{"formula": "interstitial H in amorphous In-Ge oxide (In:Ge = 5:1)", "case": "155-atom sample no. 5, Fermi level at the conduction band minimum, against ½H2", "xc": "HISS", "remark": "a learned potential made the glass; not checked against measurements; includes a lasting rearrangement of the glass", "most-stable-site formation energy (charge -1, OH plus two adjacent trapped electrons) [eV]": -0.33}